Computed values

| compound | space group | case | functional | result |
|---|---|---|---|---|
| Sc2Al | P63/mmc | - | PBEsol | atomic volume 21 Å³/atom |
| MoP | P-6m2 | at 8 GPa | r²SCAN | 300 K lattice-scattering resistivity in the basal plane 11.10 uOhm cm; phonon contribution to the c-axis resistivity at 300 K 8.089 uOhm cm; λ 0.270; electron MFP at 300 K 11.80 nm |